Simulation summary

We ran r2SCAN meta-GGA on SrBe2BO7P in #7 and found that its formation energy is -2.90 eV/atom.

We ran DFT (PBE) on Mn2SrSb2 in #164 and found that its largest atomic moment is 3.85 μB, its magnetisation is 0.00 T, its size of the spin polarisation at Fermi level is 0.0 % and its lead of parallel spins over the best other order is -318 meV per magnetic atom.

We ran r2SCAN meta-GGA on MnLi2GeO4 in #31 and found that its volume is 11.1 Å³/atom.

When RuCrSr2O6 in #148 (transition: Curie) is calculated with PBE force theorem, mean field, the mean-field Curie temperature by the force theorem is 819 K.

When Mo3VO6 in #146 is calculated with r2SCAN meta-GGA, the density is 6.80 g/cm³, the energy above competing phases is 73 meV/atom, the cohesive energy is 5.88 eV/atom and the states at Fermi level is 0.06 per eV per atom.

When ScSbO3 in #186 is calculated with HSE06 hybrid DFT, the computed least direct gap is 4.08 eV.

When Al2LaNa3P4 in #10 is calculated with HSE06 hybrid DFT, the computed band gap is 1.22 eV.

When MnF3 in P6/mmm is calculated with r2SCAN+U, the formation energy is -2.74 eV/atom. In experiments on MnF3 (C2/c), the formation enthalpy is -256 kcal/mol (298 K, mass spectrometry and calorimetry).